| crystal | symmetry | system | functional | remark | result | experimental value |
|---|---|---|---|---|---|---|
| La2C2IBr | - | sheet | r2SCAN+D4 | - | density of states within about 0.4 eV of the Fermi level 0.270 states/eV per atom | - |
| cubic TiSrO3 | Pm-3m, no. 221 | neutral Ti-on-Sr antisite defect (TiSr), simulation box of 35 atoms | DFT-PBEsol | - | mean outward shift of the defect site's first shell of neighbours -0.054 Å; largest shift of a host atom 0.100 Å | - |
| SnSiC2 | P3m1 | neutral Sn vacancy (site 2 of 3), 36-atom cell | DFT-PBE | doubtful: the moment doesn't fit the electron count, so bands are partly filled on this k-mesh | calculated gap between filled and empty levels 0.000 eV | - |
| 2H-WS2 | - | neutral S-on-W antisite defect (SW), 24-atom supercell, W-rich conditions | r2SCAN+D3(BJ) | - | defect formation energy 7.61 eV | - |
| SrLi2GeS4 | I-42m, no. 121 | - | GW (G0W0@PBE) | - | calculated band gap 3.66 eV | band gap = 3.75 eV (tetragonal) |
| HfGeO4 | P21/c, no. 14 | - | MACE-MPA-0+D3(BJ) (machine-learned potential) | - | bulk modulus 194 GPa | HfGeO4 (I41/a): bulk modulus = 242 GPa |
| willemite-II Si3N4 | - | Ga-for-Si substitution (GaSi), with 16.7% gallium | PBE+D3(BJ) | - | calculated widest gap near the Fermi level 3.905 eV; calculated gap between filled and empty levels 0.000 eV | undoped Si3N4 (amorphous): band gap = 5.0 eV (stoichiometric) |
| AlIn2AsSb2(010) slab | Imm2, no. 44 | film thickness 19.8 Å | DFT-PBEsol | doubtful: it includes the strain energy of another functional's geometry | surface energy 0.47 J/m² | - |
| Ge2Si3(001) slab | C2/m, no. 12 | film thickness: 10.6 Å, termination: H | HSE06@PBE | - | ionization potential 5.14 eV | - |
| Sc2YLaO6 | R3, no. 146 | - | SevenNet-0 (machine-learned potential) | - | bulk modulus 116 GPa | - |
| PtSeTe | P3m1 | (11-20) surface, 7.8 Å film | optB88-vdW | - | surface energy 1.01 J/m² | - |
| AlGa3N4 | P-43m, no. 215 | neutral Al-site vacancy (VAl), simulation box of 32 atoms | DFT-PBEsol | - | calculated widest gap near the Fermi level 1.669 eV; calculated gap between filled and empty levels 0.398 eV | Al0.25Ga0.75N (alloy): optical gap = 4.2 eV (film, nanostructure, 10 K, approximate absorption edge, waveguide layer in GaN quantum dot heterostructure, photoluminescence excitation) |